At the harmonic transition-state theory on optB88-vdW//rev-vdW-DF2 level, the reaction Ru(dmbd)(CO)3* → Ru(CO)3* + dmbd* on Ru(0001) precovered with 7.5 NH per nm² (1.59 nm² cell, dmbd: 2,3-dimethylbutadiene) (remark: the same calculation in rev-vdW-DF2 missed its lab check on clean surfaces' barriers; a lower path may have been missed; only an estimate, as no saddle converged; may be too fast, as any rise to the separated fragments isn't counted) shows a log10 of the forward rate coefficient in s⁻¹ at 200 °C of 3.7, a log10 of the forward rate coefficient in s⁻¹ at 300 °C of 5.7, a log10 of the forward rate coefficient in s⁻¹ at 400 °C of 7.2 and a log10(sr) at 300 °C, with sr the reactive sticking coefficient without blocking by the layer of 0.0. At the harmonic transition-state theory on r2SCAN+rVV10//rev-vdW-DF2 level, the reaction MoH2Cp2* → MoH2(cyclo[CCHCHCHCH])(Cp)* + H* on Mo(110) precovered with 11.4 NH per nm² (A = 1.75 nm²) (remark: the same calculation in rev-vdW-DF2 missed its lab check on clean surfaces' barriers; it may split as it lands; the layer rearranges into a higher form than its reference, and a lower one may exist; the barrier may be too low, as DFT didn't follow the whole path; may be too fast, as any rise to the separated fragments isn't counted) shows a log10 of the forward rate coefficient in s⁻¹ at 200 °C of -1.5, a log10 of the forward rate coefficient in s⁻¹ at 300 °C of 0.9 and a log10 of the forward rate coefficient in s⁻¹ at 400 °C of 2.6.